Simulation summary

| crystal | system | theory | remark | net Si growth per cycle (200 °C) [atoms/nm²] | net Ti growth per cycle (200 °C) [atoms/nm²] |
|---|---|---|---|---|---|
| TiSi2 deposited by thermal ALD (Ti(CH3)Cl3 pulse, then Si2Cl6 pulse, then H2 pulse) on Si/Ti-terminated C54-TiSi2(131) (axes a < b < c) | doses: 10 Pa for 2 s then 100 Pa for 10 s then 100 Pa for 10 s, with 5 s purges | a mean-field microkinetic model on rev-vdW-DF2 (worse than guessing on published processes) | this model missed its lab check; depends on steps whose barriers are unknown; growth from the precursor alone may be false; the model has no sink for the precursor's carbon, so any that stays limits growth; saturation is unsure, as dense layers rebuild the surface; no growth of TiSi2, with solid SiC favoured; that may be false, as this functional puts deposition too far uphill; the outcome rests on a by-product's vapour pressure, which is very unsure | 0.00 | 0.00 |